DFT results

formula & symmetry & system & functional & remark & result \\
\hline
anatase TiO2 & I41/amd & Y on Ti's site, charge -1, atom: Ti with 6 O at 1.91 to 2.00 Å, 3.1 Å from the defect & r²SCAN ΔSCF & such values missed their lab check, which had only other elements & Ti 2p binding energy shift with respect to the pristine bulk -0.18 eV; Ti 2p BE shift due to initial-state effects, relative to the perfect lattice -0.24 eV; final-state term of the Ti 2p CLS (referenced to the defect-free bulk) 0.06 eV \\
metal-insulator-metal stack of monoclinic (010) HfO$_2$ with (001) TiN electrodes and an additional oxygen dose of 3.7 × 10¹⁴ atoms/cm² & - & Ti atom (bonded to 4 N at 1.96 to 2.12 Å and 1 O at 2.09 Å; 3.2 Å from the defect's centre; in the electrode's outer plane) at Al on N's site (2.4 Å into the monoclinic HfO2(010) from the electrode's outer plane) in a stack & PBEsol ΔSCF on r²SCAN geometries & atoms' shifts narrowly missed their lab check; one small model of the interface; includes a wider rearrangement of the stack; atoms move off their sites & ΔBE (Ti 2p, same atom, with defect minus without) -0.58 eV; Ti 2p core-level shift in the initial-state approximation, with respect to the same atom in the absence of the defect -0.66 eV; core-hole screening contribution to the Ti 2p shift with respect to the same atom in the absence of the defect 0.08 eV \\